DFT results

PBEsol on HSE06 geometries run on h-BN, C-H pair (C_N–H_i), at the measured lattice, charge -1, spin 1/2, about C3v symmetry, nucleus: B with 3 N at 1.45 Å, 3.32 Å from the atom with the most spin, mean of 3 alike (remark: this charge is never the stable one) finished: isotropic component of the boron-11 hyperfine interaction = 2.05 MHz, dipolar hyperfine coupling T of ¹¹B (A∥ = a_iso + 2T) = 1.93 MHz, e²qQ/h for ¹¹B = 3.33 MHz, atomic spin population (Voronoi partitioning) = 0.026 electrons